formula & symmetry & method & result \\
\hline
PdPbS$_4$ & C2/m, #12 & LDA & average volume per atom 19.7 Å³ per atom \\
Sr3SSe2 & P-3m1 & HSE & cell parameter a 4.377 Å; cell parameter along the c axis 10.73 Å; mass per unit volume 4.224 g/cm³; mean NN distance 3.085 Å; mean bond length at the Sr site for 6-fold coordination 3.096 Å \\
W$_2$Mo$_2$Si$_5$Ge$_3$ & I4mm, #107 & PET-OMat-S (machine-learned potential) & transverse wave speed c$_T$ in a polycrystalline solid 4.016 km/s; elastic Debye temperature θ$_D$ 544.1 K \\
HfZrAs2S2 & Imm2 & HSE & computed bandgap 0.00 eV \\